Simulation summary

[HSE06 (relaxed in HSE06)] one added water molecule (whole or as two hydroxyls) in amorphous In-Ga-Zn oxide (In:Ga:Zn = 1:1:4), Fermi level at the conduction band minimum, against water vapour (remark: a learned potential made the glass; not checked against measurements, and a related check on crystals missed; without dispersion): standard deviation of the formation energy over sites neighboring voids, charge state 0, undissociated = 0.34 eV